Computed values

## α-cristobalite SiO$_2$(101) with a single-silanol density of 4.9 nm⁻², reaction O-SiMe(NMe2)2* + H2O → O-SiMe(NMe2)(OH)* + HNMe2 (co-reactant's ligand exchange; following O-H* + SiMe(NMe2)3 → O-SiMe(NMe2)2* + HNMe2; the grafted Si is bonded to one O of the surface), slab area 1.63 nm² per cell
r2SCAN+rVV10 results
remark: not checked against measurements; includes a rearrangement after desorption; the by-product is still bonded
desorption energy of the gaseous product: -0.26 eV